Computed values

AM05 predicts that cubic In<sub>2</sub>Pt<sub>6</sub>N in Fm-3m has a volume of 15.2 Å3/atom.
r²SCAN predicts that NaMg2AlTe4 in I-42m has a mass density of 3.726 g/cm^3, a mean NN distance of 2.719 Å, a lattice parameter a of 6.737 Å, a cell parameter along the c axis of 11.96 Å and a Te-site bond length averaged over the 4 nearest neighbours of 2.819 Å.
GGA-PBEsol gives YAuCu in I4mm (remark: without LO-TO splitting) an ω<sub>max</sub>(Γ) of 192 cm-1.
SG4 gives hexagonal InLu<sub>2</sub> in P6<sub>3</sub>/mmc a volume of 25.4 Å3/atom.
r2SCAN+D3(BJ) predicts that trigonal Mo<sub>3</sub>NbS<sub>4</sub>Se<sub>2</sub>Te<sub>2</sub> in P3m1 has a bulk modulus B of 52 GPa.
r2SCAN-L predicts that tetragonal PtWTa<sub>6</sub> in I4/mmm has a volume of 17.5 Å3/atom.
DFT-LDA gives tetragonal Cu<sub>2</sub>BaO<sub>2</sub> in I4<sub>1</sub>/amd (+1.5% [100]/[001] shear strain) an energy difference ΔE with respect to the unstrained lattice of 0.187 meV/atom and a τ<sub>shear</sub> of 0.253 GPa.
GGA-PBEsol predicts that tetragonal Cu<sub>4</sub>Sc<sub>3</sub>Y in P4/mmm (fixed YSc<sub>3</sub>Pd<sub>4</sub> cell) has a density of electronic states g(E) within roughly 0.2 eV on either side of the Fermi level of 0.651 states/eV per atom.
PBEsol+DMFT predicts that Fe2Co3Si in P-3m1 has a largest local d moment surviving at long times in the paramagnet of 2.521 μB and a largest instantaneous d-electron local moment of 2.739 μB.
r²SCAN predicts that monoclinic BiAu<sub>2</sub>In in Pm (remark: doubtful: it relaxed to a cell whose proportions differ from the given one's by over 8%) has a density of electronic states g(E) within roughly 0.2 eV on either side of the Fermi level of 0.376 states/eV per atom and a mean magnitude of the group velocity on the Fermi surface of 9.359 10⁵ m/s.
HSE06+D3(BJ) predicts that monoclinic Bi<sub>2</sub>SrO<sub>4</sub> in C2/m has a calculated energy gap of 3.72 eV.
rVV10 gives rhombohedral CS<sub>2</sub> in R-3c (at a pressure of 2 GPa) a calculated energy gap of 2.18 eV.